1. subsurface interstitial F under the Si-terminated Mo3Si(110) surface, 1.5 F atoms/nm², most stable site 2.15 to 4.3 Å deep: rev-vdW-DF2 height h of F above the top atoms of the bare surface -4.50 angstrom, shortest F–Si distance 1.85 angstrom, shortest F–Mo distance 2.07 angstrom, net Bader charge of F -0.92 e
2. OH-terminated amorphous SiO₂ (4.1 OH nm⁻²), reaction Ru(tmm)(CO)3 → Ru(tmm)(CO)2* + CO (Ru(tmm)(CO)3 = tricarbonyl(trimethylenemethane)ruthenium) at a full inhibitor layer of (3-aminopropyl)triethoxysilane (bound by APTES + H* → SiC7H18NO2* + C2H6O; 1.4 per nm²), less one molecule per cell,, at a gas pressure of 10 Pa, in a 1.45 nm² simulation cell: transition-state theory on ωB97M-V//r2SCAN+rVV10 (remark: not checked against measurements; one patch of a glass that a learned potential made; the slab has a lower form; with estimated vibrations) log10 of the net rate per site in s⁻¹ at 150 °C, for this reaction in the absence of competing ones -13.5, log10 of the net rate per site in s⁻¹ at 250 °C, for this reaction in the absence of competing ones -11.3, log10 of the net rate per site in s⁻¹ at 350 °C, for this reaction in the absence of competing ones -9.7
3. unsupported (011) nanosheet comprising 8 cationic layers of orthorhombic Pca21-ZrO₂, polar axis ∥ c, 1×2 cell (76 Å²), OH⁻ adsorption on the (+) face and H⁺ adsorption on the (−) face, 1 each per cell: one-shot HSE06 on r2SCAN+rVV10 orbitals and geometries (remark: not checked against measurements; includes the effect of the field from its faces' net charge) surface excess energy per unit area relative to the parent crystal and gaseous H₂O at 0 K, averaged over both sides 1.229 J m-2, relative energy (references: bulk monoclinic P21/c and free H₂O, 0 K) 425.2 meV per cation
4. rearranged OH-terminated amorphous Al₂O₃ with 3.6 OH/nm² replaced by Br, reaction OH(surface) + HBr(g) → Br(surface) + H2O(g), 1.11 nm² supercell: rev-vdW-DF2//r2SCAN+rVV10 (remark: not checked against measurements; a rebuilt layer, which a real surface needn't reach; one patch of a glass that a learned potential made) mean differential reaction energy over the range from zero to this coverage -0.08 eV, interval-averaged reaction energy (coverage from 1.8/nm² to the current coverage) -0.10 eV
5. gas-phase dissociation Ta(NtBu)(NMe2) → Ta(NtBu) + NMe2: PBE0-D3(BJ)//ωB97X-D3(BJ) (remark: not checked against measurements) bond dissociation energy (BDE) at 0 K 3.69 eV
6. the reaction CH3CH2NHCH3* → CH3NHCH2CH2* + H* on Ni/Si-terminated NiSi(111): rev-vdW-DF2 (remark: this method missed its lab check) E_a from the adsorbed reactant 1.39 eV, energy of the activated complex relative to the reactant in the gas phase -0.19 eV
7. OH⁻ attack on a Si(GeH₃)(OH)₂-GeH₃ cluster representing SiGe with Si–Ge bond rupture in aqueous medium, 3 additional explicit water molecules, 1 M etchant, associative mechanism: r2SCAN-D4/SMD//B3LYP-D4 (remark: this method missed its lab check; the change with temperature is unreliable; ωB97M-V's barriers for Ge and SiGe are far above those from measured etch rates) per-bond log10 TST rate (rate in s⁻¹) for 1 M etchant at T = 80 °C 5.1
8. N vacancy in a stack of amorphous ZrO₂ sandwiched between TiN(001) electrodes, with an excess of 5.2 O per nm², at interface 1 in the electrode's terminating plane, bound to 5 Ti, defect density 8.6×10¹³ per cm²: LAK (remark: one site in one model; the defect moves or rebonds away from this site; includes another atom's leaving its site; includes a wider rearrangement of the stack; only its sign was checked against measurements) ΔΦ_B,n (> 0 when the effective work function increases) -0.19 eV